Computed values

hybrid DFT (HSE06) gives O_i in low-density a-InGaZnO4 (ρ = 5.24 g/cm³) (at a site where it rests at charge 0 as a peroxide ion, with O bonded to Ga at 1.94 Å, Ga at 1.97 Å, and O bonded to Zn at 1.97 Å, In at 2.34 Å) (remark: a learned potential made the glass; not checked against measurements, and a related check on crystals missed; a single hole may be bound too weakly; one site in one model; includes a lasting rearrangement of the glass) a transition level below conduction band (0/-1) of 0.76 eV, a transition level below conduction band (-1/-2) of 1.01 eV, a transition level above valence band (0/-1) of 1.90 eV and a transition level above valence band (-1/-2) of 1.65 eV.
r²SCAN+rVV10 predicts that SiMe3F adsorbed on Ru(0001), with a full layer of H in fcc hollows (coverage 0.99 per nm², intact) has a deformation energy of the surface of 0.00 eV, a deformation energy of the adsorbate of 0.01 eV, an interaction energy of the deformed adsorbate and surface of -0.41 eV and a nonlocal dispersion term of the adsorption energy of -0.32 eV.
r²SCAN ΔSCF on r²SCAN+rVV10 geometries gives an O atom (in C9H17HfN2O3; bonded to C and O) of the adsorbed product of the step O-Hf(C5H5)(NMe2)2* + O3 → O-Hf(NMe2)2(C5H5O3)* (earlier: HfCp(NMe2)3 binds at O-H and loses NMe2 as HNMe2) on OH-terminated α-cristobalite SiO2(101) bearing 4.9 single Si–OH groups per square nanometer (coverage 0.61 per nm²) (remark: not checked against measurements; the product may have lower forms) an initial-state part of the O 1s shift (relative to O bonded to O in gaseous O3) of -1.07 eV.
LAK gives Re3As7 [Im-3m] (r2SCAN structure) a mean Fermi velocity of 1.97 ×10⁵ m/s.
DFT (r2SCAN) predicts that interstitial H in amorphous In-Zn-O with an In/Zn atomic ratio of 1/1 (charge -1, with H bonded to Zn at 1.65 Å, Zn at 1.81 Å, and 2.47 Å from the nearest O) (remark: a learned potential made the glass; this method's wavenumbers just missed their lab check) has a highest harmonic wavenumber of H of 1605 cm-1 and a Bader charge of H of -0.46 e.
RPBE//r²SCAN+rVV10 gives the reaction SiPh(OMe)3 → C9H13O3Si* + H* (by C-H scission; SiPh(OMe)3 = trimethoxy(phenyl)silane) on clean molybdenum (110) surface (1.12 nm² cell) (remark: r2SCAN+rVV10 missed its lab check on barriers; crowded by its periodic images) an activation barrier (from the adsorbed state) of 0.95 eV and a transition-state energy (relative to the separated reactants) of -0.21 eV.
r²SCAN+rVV10 gives polar o-HfO2 co-doped on the cation sublattice with Al (6.25%) and Ta (6.25%) (stress-free, one quasi-random Hf28Al2Ta2O64 cell, uniform polarization reversal through the tetragonal structure) (remark: the tetragonal structure is distorted) a mean travel of the anions relative to the cations of 0.516 Å and an effective charge of an anion over its travel of -1.95 e.
PBEsol ΔSCF on r²SCAN+rVV10 geometries gives an O atom (bonded to C) of intact adsorbed CO on clean (10-10) surface of AlN (coverage 1.08 per nm²) (remark: its lab check passed, but had no case like this; less sure, as electrons probably drifted into a level that the hole pulls down) a core-level O 1s binding energy (from the vacuum level of the adsorbate-free surface, calibrated to one measured line) of 539.21 eV.
PBEsol ΔSCF on r²SCAN geometries gives Si on Hf's site next to interstitial N in monoclinic HfO2 [P21/c] (charge +3, atom: O with 1 N at 1.39 Å and 2 Hf at 2.18 to 2.37 Å, 1.4 Å from the defect) (remark: such values missed their lab check) a core-level O 1s binding-energy shift (relative to the same site in the perfect crystal) of 2.83 eV and a core-level O 1s binding-energy shift (relative to the mean over O's sites in the perfect crystal) of 2.59 eV.
DFT (r2SCAN) predicts that interstitial C (C_i) in Ni2Si [Pnma] (most stable site, C next to 2 Si and 4 Ni) has a vibrational energy ħω of C in the fixed host (lowest of three modes) of 65 meV, a vibrational energy ħω of C in the fixed host (middle of three modes) of 80 meV and a vibrational energy ħω of C in the fixed host (highest of three modes) of 105 meV.
PBE0-D3(BJ) on r²SCAN+rVV10 geometries gives the reaction Si-N + H2O → Si-OH + H-N of one molecule with one Si-N bond in non-crystalline Hf2Si2O5N2 (at one 1.78 Å bond picked for a low transition state and for a low product, with the attacked Si bonded to 3 O and 1 N, and the leaving N to 3 Si at angles of 116° and 120° to the bond) (remark: not checked against measurements; a learned potential made the glass; the search is unsure in glasses with a metal) an energy of the molecule beside the bond before it reacts (relative to the free gas and the empty glass) of -0.40 eV.
PBEsol ΔSCF on r²SCAN+rVV10 geometries gives a C atom (in C6H15O3Si; bonded to 2 H, O and C; one of 2 alike) of reacted Si(OEt)4 (split into C6H15O3Si (on Si) and C2H5O (on Si)) on unpassivated silicon (100) in the p(2×2) tilted-dimer structure (coverage 0.85 per nm²) (remark: not checked against measurements; other products may be lower; less sure, as electrons probably drifted into a level that the hole pulls down) a core-level C 1s binding-energy shift (relative to C bonded to 2 H, O and C in gaseous Si(OEt)4) of 0.77 eV.
r²SCAN+rVV10 gives the reaction [C4H10O3P]* + Mo(cht)(CO)3 → [C4H10O3P]Mo(cht)(CO)2* + CO (Mo(cht)(CO)3 = tricarbonyl(cycloheptatriene)molybdenum) at a full inhibitor layer of butylphosphonic acid (bound by BuPO3H2 → PC4H10O3* + ½ H2; 5.6 per nm²), less one molecule per cell, on bare TiN(100) (1.78 nm² cell) (remark: not checked against measurements; a spectator ligand has slipped on or left its metal) a reaction energy (from the separated reactants to the adsorbed products) of 2.54 eV and a reaction energy (from the separated reactants to the separated products) of 2.58 eV.
RPBE//rev-vdW-DF2 predicts that SiCl2I2(a) → SiCl2I(a) + I(a) on the Si-terminated (10-12) face of NbSi2 (remark: the saddle is mainly another motion than the bond's breaking; the reactant is unbound in this method, so this means little) has an activation barrier from the adsorbed reactant of 0.25 eV.
rev-vdW-DF2 gives SOCl2(ads) on clean Cu(111) (coverage 1.14 per nm², reacted: split into SO (on Cu) and 2 × Cl (on Cu), 2 S-Cl bonds opened) a shortest bond from adsorbate S to surface Cu of 2.25 Å.
r²SCAN ΔSCF on r²SCAN+rVV10 geometries gives a C atom (in C4H12NSi; bonded to 3 H and C; one of 3 alike) of the adsorbed product of the step O-H* + SiH2(NHtBu)2 → O-SiH2(NHtBu)* + tBuNH2 on hydroxylated α-Al2O3(0001) slab carrying 15.3 bridging OH groups per square nanometer of surface (coverage 0.73 per nm²) (remark: its lab check passed, but had no case like this; the product may have lower forms) a core-level C 1s binding energy (from the vacuum level of the adsorbate-free surface, calibrated to one measured line) of 289.47 eV.
hybrid DFT (HSE06) predicts that antisite N on the Si sublattice (N_Si) in beta-Si3N4 (net spin 0 μB at charge +1 and 1 μB at charge 0) (remark: such values missed their lab check) has a relaxation energy (charge +1, from the geometry of charge 0) of 1.04 eV, a Huang Rhys factor (charge +1, from the geometry of charge 0) of 16, an effective phonon energy (charge +1, along the +1/0 configuration coordinate) of 60 meV, a relaxation energy (charge 0, from the geometry of charge +1) of 2.57 eV, a Huang Rhys factor (charge 0, from the geometry of charge +1) of 62 and an effective phonon energy (charge 0, along the +1/0 configuration coordinate) of 39 meV.